When CuFeO$_{3}$Pb$_{2}$S in P4/nmm, no. 129 is calculated with PBEsol+DMFT, the largest paramagnetic-state d-shell local moment at long times is 4.648 μB and the largest instantaneous d-shell magnetic moment is 4.681 μB.
When Cr$_{4}$ZrSe$_{8}$ (chromium zirconium selenide) in P-3m1, no. 164 (+2.25% biaxial strain in (0001), no Poisson relaxation) is calculated with PBEsol+DMFT, the largest paramagnetic-state d-shell local moment at long times is 3.127 μB and the largest instantaneous d-shell magnetic moment is 3.397 μB.
When C$_{4}$N$_{4}$PdZn in P4$_{2}$/mcm, no. 132 (pressurized to 3 GPa) is calculated with PBEsol+DMFT, the largest paramagnetic-state d-shell local moment at long times is 0.000 μB and the largest instantaneous d-shell magnetic moment is 0.839 μB.
We ran PBEsol+DMFT on Sr3Mo2Se7 in I4/mmm and found that its largest paramagnetic-state d-shell local moment at long times is 1.321 μB, its largest instantaneous d-shell magnetic moment is 2.163 μB and its quasi-particle mass in units of the bare band mass is 2.043.